{"formula": "Co5SbO12", "sg": "C2/m, #12", "xc": "PBE+D3(BJ)", "density of states within about 0.4 eV of the Fermi level [states/eV per atom]": 0.619, "spin polarisation near the Fermi level [%]": -68.65, "largest spin moment on one atom [μB]": 0.679}
{"formula": "In", "sg": "R-3m", "xc": "LDA", "density of states within about 0.4 eV of the Fermi level [states/eV per atom]": 0.411, "highest zone-centre vibration of the computed cell [cm⁻¹]": 140.3}
{"formula": "CuAlO2", "sg": "P4mm, #99", "xc": "LDA", "energy of formation [eV per atom]": -1.55}
{"formula": "Mo2NbN3", "sg": "P-3m1, #164", "xc": "GGA-PBEsol", "density of states within about 0.2 eV of the Fermi level [states/eV per atom]": 0.582}
{"formula": "Co4Ag", "sg": "C2, #5", "xc": "EAM (force field)", "bulk modulus [GPa]": 162}
{"formula": "BaCl2", "sg": "Pnma, #62", "case": "-1.2% (001) biaxial strain", "xc": "PET-OMAD-S+D3(BJ) (machine-learned potential)", "energy relative to the unstrained cell [meV/atom]": 1.389, "mean in-plane stress, positive in tension [GPa]": -0.690}
{"formula": "Ge4SSe2Te", "sg": "Pm, #6", "case": "+4.5% axial strain along [010] at fixed cross-section", "xc": "GLLB-SC", "hole mass (harmonic mean over directions) [m_e]": 0.528}
{"formula": "CsTlCl3", "sg": "Fm-3m", "case": "-1% uniaxial strain along [111]", "xc": "GGA-PBE", "calculated smallest direct gap [eV]": 1.556}
{"formula": "LaSc2BiO6", "sg": "R32, #155", "xc": "MACE-MPA-0 (machine-learned potential)", "volume [Å³ per atom]": 13.6}
{"formula": "Sm3CoAlS7", "sg": "P63, #173", "xc": "GGA-PBE", "lattice constant a [Å]": 9.698, "lattice constant c [Å]": 6.205}
{"formula": "W2PtNi", "sg": "Pmmm, #47", "xc": "RPBE", "density of states within about 0.2 eV of the Fermi level [states/eV per atom]": 0.828, "mean Fermi velocity [10⁵ m/s]": 3.447}
{"formula": "AgNa3O2", "sg": "R-3m, #166", "xc": "GGA-PBEsol", "remark": "doubtful", "hole mass (harmonic mean over directions) [m_e]": 2.883}
{"formula": "Li2Au", "sg": "I4/mcm, #140", "xc": "GGA-PBEsol", "lowest optical phonon at the zone centre (negative if imaginary) [cm⁻¹]": 71.89}
{"formula": "ZrSnS4", "sg": "P3m1, #156", "xc": "PET-OMat-S+D3(BJ) (machine-learned potential)", "energy of formation [eV per atom]": -1.11}
{"formula": "wurtzite BeTe", "xc": "r²SCAN", "shear modulus (Hill average) [GPa]": 42.07, "Young's modulus (Hill average) [GPa]": 102.2, "elastic constant C11 [GPa]": 120.4, "elastic constant C12 [GPa]": 34.89, "elastic constant C13 [GPa]": 21.35}
{"formula": "HfSSe", "sg": "P-6m2", "case": "at 1 GPa", "xc": "PBE+D3(BJ)", "remark": "doubtful", "density of states within about 0.2 eV of the Fermi level [states/eV per atom]": 0.172}